PBEsol run on bare α-Al2O3(0001), band of the antisymmetric C-H stretch of CH3 bonded to Si (the lower in wavenumber of 2 such; 2 modes per cell) at the reacting site after the step SiMe3(NMe2) → SiMe3* + NMe2*, 1.4 nm² cell (remark: such values missed their lab check in r2SCAN+rVV10; the product may have lower forms) finished: harmonic wavenumber (intensity-weighted mean) = 3035 cm-1
rev-vdW-DF2 run on otherwise H-covered Si(001)-2×1, band of the umbrella of SnH3 bonded to Ge (one mode per cell) at the reacting site after the step SnH4(g) → SnH3* + H* (at the two atoms of one dimer (bare Ge and bare Ge)), 2.4 nm² cell (remark: not checked against measurements; the product may have lower forms) finished: infrared intensity (per cell, field normal to the surface) = 140 km/mol
r2SCAN run on Zr3Cu4Ge2 (P-62m), r2SCAN structure finished: mean Fermi velocity = 2.96 ×10⁵ m/s
r²SCAN ΔSCF on r²SCAN+rVV10 geometries run on bare RuAl(110) surface, surface Al atom (bonded to 6 Ru and 4 Al, and to Al of the adsorbate; 0.1 Å below the adsorbate-free surface's top heavy atom) beside intact adsorbed Al(NMe2)3, surface concentration Γ = 1.00 nm⁻² (remark: its lab check passed, but had no case like this) finished: core-level Al 2p3/2 binding-energy shift (relative to the substrate's own line) = 0.15 eV, initial-state part of the Al 2p3/2 shift (relative to the substrate's own line) = 0.31 eV, final-state (screening) part of the Al 2p3/2 shift (relative to the substrate's own line) = -0.16 eV
r2SCAN run on a-InGaZnO4 obtained at a quenching rate of 270 K ps⁻¹, O atom (bonded to 2 In, 1 Ga and 1 Zn at 1.89 to 2.29 Å), pristine structure from quench run 3 (remark: such values missed their lab check; a learned potential made the glass; the sign means little, as η is near 1) finished: quadrupole coupling C_Q of ¹⁷O = 2.26 MHz, field-gradient asymmetry η = 0.92
r²SCAN+rVV10 run on a 5-atom Au cluster on bare WC(0001), ending in W, unreacted with the surface (remark: this method missed its lab check; a larger cell may hold a lower, longer shape) finished: energy of the heaped or upright form less the flat-lying form = 0.67 eV
ωB97M-V//ωB97X-D3(BJ) run on the gas-phase dissociation Ni(MeCp)H⁺ → NiH + MeCp⁺ (remark: not checked against measurements; a ground state's spin is unsure) finished: dissociation energy at 0 K = 2.98 eV
HSE06 on r²SCAN geometries run on amorphous In-Ga-O with In:Ga = 1:2, O atom (bonded to 3 Ga; 2.51 Å from the defect) at interstitial H (charge +1; as a hydroxyl; nearest metals Ga at 2.4 Å, In at 2.5 Å, Ga at 2.6 Å, In at 2.7 Å and Ga at 2.8 Å) (remark: such values missed their lab check; a learned potential made the glass) finished: quadrupole coupling C_Q of ¹⁷O = 6.65 MHz
HSE06 ΔSCF on r²SCAN+rVV10 geometries run on amorphous SiO2 with 4.1 Si-CH3 per nm², C atom (in a molecule with no bond to the surface; bonded to 3 H and O) of intact adsorbed Hf(MeCp)2Me(OMe), coverage 0.69 per nm² (remark: not checked against measurements; one small patch, and a learned potential made the glass) finished: core-level C 1s binding-energy shift (relative to C bonded to 3 H and O in gaseous Hf(MeCp)2Me(OMe)) = -0.81 eV
r²SCAN+rVV10 run on amorphous Si3N4 with 4.3 NH2 and 4.3 NH per nm², TiCl4 adsorbed on a full inhibitor layer of acetic acid (bound by AcOH + NH2* → C2H3O2* + NH3; 4.3 per nm²), 1.16 nm² cell (remark: one patch of a glass that a learned potential made; the slab has a lower form) finished: shortest distance from the molecule's Cl to the surface's H = 2.36 Å, shortest distance from the molecule's Ti to the surface's N = 2.29 Å, shortest distance from the molecule's Ti to an inhibitor's O = 2.07 Å, height of the precursor's Ti above the undisturbed layer's top heavy atom = -0.6 Å, net Bader charge of the adsorbed molecule = -0.16 e
r²SCAN-D4//ωB97X-D3(BJ) (ωB97X-V for some structures) run on gas-phase reactant complex for MoOF4 + Si(O)(OSiH3)2 → MoO(OSiF(OSiH3)2)F3, singlet; second reactant: a molecular model of a silanone, which is an Si=O; surface modeled: silica (remark: not checked against measurements) finished: enthalpy at 298 K relative to the separated reactants = -84.1 kJ/mol
ωB97X-D3(BJ) run on gaseous AsMe⁻, doublet, anion of: methylarsenic finished: Hirshfeld charge on the As atom = -0.72 e, Hirshfeld charge on the methyl ligand = -0.28 e, Hirshfeld spin population on the As atom = 0.92, Hirshfeld spin population on the methyl ligand = 0.08
harmonic transition-state theory on rev-vdW-DF2 run on Al(N(CH3)2)2F* → Al(N(CH3)2)2* + F* on the Al/Rh-terminated RhAl(110) surface (remark: this method missed its lab check on barriers) finished: log10 of the forward rate constant in s⁻¹ (200 °C) = 3.9, log10 of the forward rate constant in s⁻¹ (300 °C) = 5.7, log10 of the forward rate constant in s⁻¹ (400 °C) = 6.9, log10 of the backward rate constant in s⁻¹ (300 °C, per site at unit coverages) = 11.6, log10 of the reaction probability per collision from the gas (300 °C) = 0.0
a collision-limit estimate on ωB97M(2)//PBE0-D3(BJ) run on gas-phase reaction GeCl3(NHiPr) → GeCl3 + NHiPr (remark: not checked against measurements) finished: log10 of an upper bound on the high-pressure rate constant in s⁻¹ (200 °C) = -17.8, log10 of an upper bound on the high-pressure rate constant in s⁻¹ (300 °C) = -11.2, log10 of an upper bound on the high-pressure rate constant in s⁻¹ (400 °C) = -6.5
r²SCAN+rVV10 run on wurtzite AlN alloyed with Ga at 83.3% of the cation sites, relaxed lattice parameters and positions (zero stress), one Ga40Al8N48 SQS, no configurational averaging finished: density = 5.705 g/cm³, effective polar phonon frequency (perpendicular to c) = 575 cm-1, effective polar phonon frequency (along c) = 549 cm-1
PBEsol ΔSCF on r²SCAN geometries run on ordered Hf0.5Zr0.5O2 (Pc), Mg substituting for Hf paired with an O vacancy (Mg_Hf–V_O), polar orthorhombic phase, Hf and Zr in alternate (001) planes, charge 0, on the O site with 2 Hf at 2.04 to 2.13 Å and 1 Zr at 2.17 Å, atom: Hf with 6 O at 2.00 to 2.23 Å, 2.4 Å from the defect (remark: such values missed their lab check, which had only other elements; the frozen core may make Hf's shifts 10 to 20% too large) finished: core-level Hf 4f binding-energy shift (relative to the perfect crystal) = 0.02 eV
r²SCAN-D4//ωB97X-D3(BJ) run on gaseous WH3, name: tungsten trihydride (remark: not checked against measurements; a ground state's spin is unsure) finished: adiabatic ionization energy (the cation is rearranged) = 8.69 eV
ωB97M-V//PBE0-D3(BJ) run on gas-phase reaction Si(nPr)4 → SiH(nPr)3 + propene (remark: not checked against measurements) finished: reaction enthalpy at 298 K = 119.6 kJ/mol, Gibbs energy of reaction at 298 K and 1 bar = 64 kJ/mol, Gibbs energy of reaction at 500 K and 1 bar = 24 kJ/mol, Gibbs energy of reaction at 700 K and 1 bar = -16 kJ/mol
rev-vdW-DF2 run on interstitially dissolved boron just under the stepped (321) face of molybdenum, 1.8 B atoms/nm², lowest-energy site 2.15–4.3 Å below the surface finished: largest displacement of a host atom = 0.57 Å, strain energy of the host lattice = 1.83 eV
transition-state theory on r²SCAN+rVV10 run on amorphous Si2N2O network, one He atom, passing through a ring of 5 Si, 3 N and 2 O at one periodic cell's bottleneck, centred 1.58 Å from the nearest atom of the undisturbed structure, closest contact 1.99 Å between He of the gas and O of the glass (remark: not checked against measurements; a learned potential made the glass; uncertain by an order of magnitude or more; a real film may be far more permeable) finished: log10 of the permeability in mol/(m s Pa) (that cell's, dilute gas, 25 °C) = -40.3, log10 of the permeability in mol/(m s Pa) (that cell's, dilute gas, 200 °C) = -30.3, log10 of the permeability in mol/(m s Pa) (that cell's, dilute gas, 400 °C) = -25.2, log10 of the permeability in mol/(m s Pa) (that cell's, dilute gas, 900 °C) = -20.1
transition-state theory on optB88-vdW//r²SCAN+rVV10 run on bare Ru(0001), tetrakis(ethylmethylamido)hafnium adsorbed on a full inhibitor layer of (dimethylamino)trimethylsilane (bound by SiMe3(NMe2) → SiC5H14N* + ½ H2; 1.9 per nm²), 1.57 nm² cell, gas at 10 Pa (remark: not checked against measurements; with estimated vibrations) finished: log10 of the equilibrium fractional coverage by the intact molecule, ignoring reactions (250 °C) = -9.0
DD-RSH-CAM run on 4H-silicon carbide (P63mc), Hf substituting for C (Hf_C), at the 2b Wyckoff position with 4 Si nearest neighbours, average distance 1.88 Å finished: emission width at 300 K (hole capture at charge +1) = 0.38 eV
PBEsol ΔSCF on HSE06 geometries run on orthorhombic-phase (100) Hf0.5Zr0.5O2 on top of a-SiO2, Zr atom (bonded to 7 O at 2.03 to 2.26 Å; 5.4 Å from the defect's centre; 6.3 Å into the orthorhombic Hf0.5Zr0.5O2 from the interface) at interstitial H (charge +1; 2.2 Å into the orthorhombic Hf0.5Zr0.5O2 from the interface) in a stack (remark: atoms' shifts narrowly missed their lab check; one small model of the interface; the alloy is an ordered stand-in) finished: core-level Zr 3d binding-energy shift (relative to the same atom without the defect) = 0.13 eV, initial-state part of the Zr 3d shift (relative to the same atom without the defect) = 0.15 eV, final-state (screening) part of the Zr 3d shift (relative to the same atom without the defect) = -0.02 eV
r2SCAN run on wurtzite GaN, (0001) film at -1% biaxial strain (remark: not checked against measurements) finished: electromechanical coupling kt² = 1.0 %